Calculated properties

| compound | method | remark | energy change on moving the defect from bulk NiAl to the boundary (negative if energetically favourable) [eV] |
|---|---|---|---|
| diffusion of the pair of substitutional Zn and a vacancy on Ni sites along the Σ5 (310)[001] symmetric tilt grain boundary in CsCl-type NiAl | r2SCAN meta-GGA | not checked against measurements | -1.13 |